First-principles data

r2SCAN gives a C dangling bond (backed by three Si, a C adatom over a second-layer C) with added SH near the interface of SiO2 on the polar faces of 4H-SiC (0.4 Å into a-SiO2 from interface 1, SiO2/4H-SiC(0001) (Si face)) (remark: one site in one model; shallow levels aren't counted; a lower structure may be missing; the passivant also bonds to other atoms; the defect moves or rebonds away from this site; a nearby site is lower; a lower state of another sort isn't counted; its depth differs with its charge) a stable charge with the Fermi level at the VBM of 4H-SiC of 2 e and a stable charge with the Fermi level at the CBM of 4H-SiC of 0.00 e.